At the WC level, Ti3Co3Ge2Si (P-6, no. 174) shows a density of electronic states g(E) within roughly 0.2 eV on either side of the Fermi level of 0.778 states/eV per atom.

According to GGA-PBEsol, ZrTaC2 (P4/mmm) (+2.25% shear strain between [001] and [110]) has a density of electronic states g(E) within roughly 0.2 eV on either side of the Fermi level of 0.283 states/eV per atom, an average Fermi velocity of 7.416 10⁵ m/s, a total energy per atom referenced to zero strain of 3.233 meV atom⁻¹ and a tangential stress of 3.973 GPa.

According to PBE+D3(BJ), CuSnO2 (P4mm) has a density of electronic states g(E) within roughly 0.2 eV on either side of the Fermi level of 0.433 states/eV per atom, an average Fermi velocity of 3.305 10⁵ m/s, a Voigt–Reuss–Hill shear modulus of 15.88 GPa, an E_Hill of 41.85 GPa, an elastic stiffness c11 of 140.7 GPa and an elastic stiffness c12 of 86.90 GPa.

According to GGA-PBEsol, Li4NbO4 (I4/m, no. 87) (-3% [100] uniaxial strain) (remark: doubtful) has a density of electronic states g(E) within roughly 0.2 eV on either side of the Fermi level of 0.029 states/eV per atom.

At the GGA-PBE level, Fe4Co3Ni (Pmm2, no. 25) (+2% equibiaxial strain in (010)) shows a density of electronic states g(E) within roughly 0.2 eV on either side of the Fermi level of 1.018 states/eV per atom, a DOS spin polarization near E_F of -68.28 % and a maximum local spin moment of 2.597 μB.

According to GGA-PBEsol, NiAg2 (Immm, no. 71) (remark: doubtful) has a density of electronic states g(E) within roughly 0.2 eV on either side of the Fermi level of 0.613 states/eV per atom.

At the GGA-PBEsol level, LiC (P63/mmc, no. 194) (remark: doubtful) shows a density of electronic states g(E) within roughly 0.2 eV on either side of the Fermi level of 0.441 states/eV per atom.

At the rVV10 level, fluorite-type PtAl2 (Fm-3m, no. 225) (+2% equibiaxial strain in (001)) shows a density of electronic states g(E) within roughly 0.2 eV on either side of the Fermi level of 0.401 states/eV per atom and an average Fermi velocity of 9.743 10⁵ m/s.

At the GGA-PBE level, a nanosheet of NbMoO4 (under an in-plane biaxial strain of +3.6%) (remark: doubtful) shows a density of electronic states g(E) within roughly 0.2 eV on either side of the Fermi level of 0.305 states/eV per atom.

At the GGA-PBEsol level, VMoN2 (R-3m, no. 166) (in the TiMoN2 lattice) shows a density of electronic states g(E) within roughly 0.2 eV on either side of the Fermi level of 0.835 states/eV per atom and an average Fermi velocity of 4.032 10⁵ m/s.

According to vdW-DF2, Fe3Co2Ni (P-3m1) has a density of electronic states g(E) within roughly 0.2 eV on either side of the Fermi level of 1.206 states/eV per atom, a DOS spin polarization near E_F of -77.27 % and a maximum local spin moment of 2.799 μB.

At the optB88-vdW level, PbZnSTe (P4/mmm) (at 1.5 GPa) shows a density of electronic states g(E) within roughly 0.2 eV on either side of the Fermi level of 0.352 states/eV per atom and an average Fermi velocity of 5.429 10⁵ m/s.